formula	space group	functional	remark	result
Ge/SiGe (75% Ge) interface grown on Ge(001)	-	HSE06 + SOC	-	electron barrier from the first layer into the second -0.0783 eV; hole barrier from the first layer into the second 0.150 eV; calculated first layer's gap 0.716 eV; calculated second layer's gap 0.788 eV
SrCuAs(11-20) [P6_3/mmc]/BaMg2Bi2(0001) [P-3m1], coincidence cell 2	-	r²SCAN+rVV10	-	work of separation 0.935 J/m²; shortest distance across 2.54 Å; interface dipole -0.206 eV
LiOH(001) [P4/nmm]/SrCO3(101) [Pnma]	-	r²SCAN+rVV10	-	work of separation 0.430 J/m²; shortest distance across 1.72 Å; interface dipole -0.796 eV
Y2C(10-14) [R-3m] contact on ScAlN2(010) [Pmc2_1] [wurtzite (10-10)]	-	r²SCAN+rVV10 with HSE06 band edges	this method failed a lab check: a barrier's change between two metals on one substrate	electron barrier 1.08 eV; hole barrier 3.13 eV
Be2Ge2AsP3	C2	DFT (r2SCAN)	-	volume 18.1 Å³/atom
Na2PtO2(011) [Immm]/Zn2SnO4(101) [Imma] [spinel (111)]	-	r²SCAN+rVV10	-	work of separation 1.74 J/m²; shortest distance across 1.93 Å; interface dipole -1.50 eV
Im-3m W(110) on Pbam Bi2Al4O9(010)	-	r²SCAN+rVV10	this method failed a lab check: work of separation	work of separation 1.76 J/m²
Fm-3m ScS(100) on P-3m1 PtS2(0001)	-	r²SCAN+rVV10 with HSE06 band edges	this method failed a lab check: a barrier's change between two metals on one substrate	electron barrier 0.588 eV; hole barrier 0.611 eV